First-principles data

Calculations on a ferroelectric o-phase (Pca21) Hf0.5Zr0.5O2 (001) layer between two grounded Mo (110) contacts (8 cation planes thick, ordered alloy, bcc Mo strained to fit the film, abrupt single-domain model, polarization counted from cubic fluorite, with Ti in place of all the outermost cations at its top interface) with r2SCAN+rVV10 (remark: not checked against measurements) yield a Δ[(φ_n,top + φ_n,bottom)/2] between polarization states (up − down) of 0.50 eV, an E_up − E_down per unit area of -0.63 J/m^2 and a V_top for equally stable P↑ and P↓ states (first order) of 0.53 V.
Calculations on a ferroelectric o-phase (Pca21) Hf0.5Zr0.5O2 (111) layer between two grounded Ru (0001) contacts (6 cation planes thick, ordered alloy, hcp Ru strained to fit the film, abrupt single-domain model, polarization counted from cubic fluorite, with 1/2 H added for each outermost cation at its top interface) with LDA on r2SCAN+rVV10 geometries (remark: not checked against measurements) yield a Δ[(φ_n,top + φ_n,bottom)/2] between polarization states (up − down) of -0.06 eV and an E_up − E_down per unit area of -0.21 J/m^2.